{"compound": "wurtzite CdTe(101̄0)", "system": "11.9 Å thick film", "method": "PET-OMat-S+D3(BJ) (machine-learned potential)", "specific surface energy [J/m^2]": 0.33}
{"compound": "monoclinic In₂Al₂BAs₅(010)", "space_group": "Cm", "system": "7.9 Å thick film", "method": "PBEsol", "specific surface energy [J/m^2]": 0.59}
{"compound": "monoclinic Cu₃In₂AlO₆(100)", "space_group": "C2/m", "system": "21.1 Å thick film", "method": "PBE+U+D3(BJ)", "specific surface energy [J/m^2]": 2.07}
{"compound": "tetragonal WMo₂(110)", "space_group": "I4/mmm", "system": "6.6 Å thick film", "method": "PET-OMat-S (machine-learned potential)", "specific surface energy [J/m^2]": 2.97}
{"compound": "orthorhombic GeTe(100)", "space_group": "Pnma", "system": "12.0 Å thick film", "method": "MACE-MPA-0 (machine-learned potential)", "specific surface energy [J/m^2]": 0.10}
{"compound": "fluorite-type PtAl₂(110)", "system": "12.6 Å thick film", "method": "PET-MAD-S 1.6 (machine-learned potential)", "specific surface energy [J/m^2]": 1.43}
{"compound": "scheelite-type NaO4I", "space_group": "I41/a", "system": "(001) surface, 11.4 Å film", "method": "LDA", "specific surface energy [J/m^2]": 0.35}
{"compound": "AlInN2", "space_group": "R-3m", "system": "(11-20) surface, 6.1 Å film", "method": "MACE-MPA-0 (machine-learned potential)", "specific surface energy [J/m^2]": 1.27}
{"compound": "orthorhombic CSi₂(110)", "space_group": "Imma", "system": "11.3 Å thick film", "method": "PBEsol", "specific surface energy [J/m^2]": 1.44}
{"compound": "orthorhombic In₅P₃As₂(100)", "space_group": "Imm2", "system": "4.3 Å thick film", "method": "PET-OMat-S (machine-learned potential)", "specific surface energy [J/m^2]": 0.42}
{"compound": "trigonal InAlPAs(112̄0)", "space_group": "P3m1", "system": "8.2 Å thick film", "method": "PBE", "specific surface energy [J/m^2]": 0.51}
{"compound": "CuAlTe2", "space_group": "I-42d", "system": "(110) surface, 10.8 Å film", "method": "PBE+D3(BJ)", "remark": "doubtful: it includes the strain energy of another functional's geometry", "specific surface energy [J/m^2]": 0.55}